Calculated properties

TlSc2AsS2 (space group P-3m1)
functional: r2SCAN meta-GGA
net magnetic moment: 0.0 μB per atom

CsSrNi4As4 (space group P4/mmm), (001) surface, alternative termination, non-spin-polarized
functional: DFT (PBE)
surface energy: 0.5 J/m²

K2BaTe2 (space group C2/m), (401) surface
functional: r2SCAN+rVV10
remark: perhaps lowered by a distortion
surface energy: 0.2 J/m²

CsPt3Tl5 (space group P6/mmm)
functional: r2SCAN meta-GGA
density: 10.74 g/cm³
energy above competing phases: -29 meV/atom
cohesive energy: 3.36 eV/atom
states at Fermi level: 0.26 per eV per atom